Computed values

1. dilithium oxide [P4_2/mnm], biaxial ε∥ = +1%, (001) plane: r²SCAN energy relative to the unstrained cell 0.446 meV/atom, mean in-plane stress, positive in tension 1.532 GPa
2. indium mononitride, -2.4% [11-20] uniaxial strain, lateral dimensions fixed: PBEsol energy relative to the unstrained cell 6.598 meV/atom, uniaxial stress, positive in tension -5.373 GPa
3. beta-gallium monosulfide, -2.25% [0001] uniaxial strain, lateral dimensions fixed: rev-vdW-DF2 energy relative to the unstrained cell 1.786 meV/atom, uniaxial stress, positive in tension -0.900 GPa
4. ordered In0.75Al0.25P0.25As0.75 [R3m], +3% [1-100] uniaxial strain, lateral dimensions fixed: r²SCAN energy relative to the unstrained cell 8.174 meV/atom, uniaxial stress, positive in tension 3.245 GPa
5. GaBNAs [P-6m2], biaxial ε∥ = -0.5%, (0001) plane: PET-OMAD-S+D3(BJ) (machine-learned potential) energy relative to the unstrained cell 1.257 meV/atom, mean in-plane stress, positive in tension -2.709 GPa
6. ordered Ga0.6Al0.4P0.4Sb0.6 [R3m], applied [11-20]–[1-100] shear of +6.75%: r²SCAN energy relative to the unstrained cell 15.72 meV/atom, shear stress 2.892 GPa
7. AuC2N3 [Cmcm], ε_biax = +2.4% in the (001) plane, all other strains zero: rVV10 energy relative to the unstrained cell 1.882 meV/atom, mean in-plane stress, positive in tension 0.814 GPa
8. B19 TiPt [Pmma], +1.5% uniaxial strain along [001]: PET-OMat-S (machine-learned potential) energy relative to the unstrained cell 2.458 meV/atom, uniaxial stress, positive in tension 3.332 GPa
9. In2Zn2CdO6 [R3m], biaxial ε∥ = -3%, (11-20) plane: r²SCAN (remark: doubtful: two programs disagree under PBEsol) energy relative to the unstrained cell 12.63 meV/atom
10. MgCaS2 [P4/mmm], biaxial ε∥ = +1.2%, (001) plane: r²SCAN energy relative to the unstrained cell 2.730 meV/atom, mean in-plane stress, positive in tension 1.789 GPa
11. In3Zn3Co3Zr2Hf [Imm2], biaxial ε∥ = +1%, (001) plane: r²SCAN energy relative to the unstrained cell 1.099 meV/atom, mean in-plane stress, positive in tension 1.113 GPa
12. Al5Ga2As2Sb5 [R3m], -1.2% uniaxial deformation along [0001]: PBEsol energy relative to the unstrained cell 1.226 meV/atom, uniaxial stress, positive in tension -1.203 GPa
13. InKO2 [P6_3/mmc], biaxial ε∥ = +1%, (11-20) plane: N12 energy relative to the unstrained cell 1.568 meV/atom, mean in-plane stress, positive in tension 1.800 GPa
14. ordered MgSe0.5Te0.5 [R-3m], biaxial ε∥ = -2.4%, (0001) plane: WC energy relative to the unstrained cell 9.687 meV/atom, mean in-plane stress, positive in tension -2.865 GPa
15. ordered Ga0.5Al0.5N [Cm], +1.5% uniaxial deformation along [100]: PBEsol energy relative to the unstrained cell 2.154 meV/atom, uniaxial stress, positive in tension 4.218 GPa
16. BeGeN2 [I-42d], biaxial ε∥ = +2.4%, (001) plane: TM energy relative to the unstrained cell 9.439 meV/atom, mean in-plane stress, positive in tension 7.203 GPa
17. chalcopyrite CuBSe2 [I-42d], ε_biax = +1.5% in the (001) plane, all other strains zero: r2SCAN+D3(BJ) energy relative to the unstrained cell 5.111 meV/atom, mean in-plane stress, positive in tension 3.166 GPa
18. B2NP [I-42d], +2% [100] uniaxial strain, lateral dimensions fixed: GFN1-xTB (tight binding) energy relative to the unstrained cell 4.906 meV/atom, uniaxial stress, positive in tension 8.950 GPa
19. ordered In0.8Ga0.2As0.2Sb0.8 [Imm2], biaxial ε∥ = -2.4%, (001) plane: optPBE-vdW energy relative to the unstrained cell 7.397 meV/atom, mean in-plane stress, positive in tension -1.454 GPa
20. NiCrBaAs2 [I-4m2], biaxial ε∥ = +3.6%, (100) plane: PET-OMat-S (machine-learned potential) energy relative to the unstrained cell 18.67 meV/atom, mean in-plane stress, positive in tension 3.676 GPa
21. K3NaMoWO8 [P3m1], -0.5% uniaxial strain along [11-20]: PBEsol energy relative to the unstrained cell 0.042 meV/atom, uniaxial stress, positive in tension -0.182 GPa
22. In3BN2P2 [P-4m2], biaxial ε∥ = +1.5%, (001) plane: HISS+SOC energy relative to the unstrained cell 4.144 meV/atom, mean in-plane stress, positive in tension 2.679 GPa
23. BaB2GeO6 [R-3], +1.5% uniaxial deformation along [0001]: r2SCAN+D3(BJ) energy relative to the unstrained cell 0.637 meV/atom, uniaxial stress, positive in tension 1.165 GPa
24. TiBaAs2 [P6_3/mmc], biaxial ε∥ = +2.4%, (0001) plane: r²SCAN (remark: doubtful) energy relative to the unstrained cell 9.277 meV/atom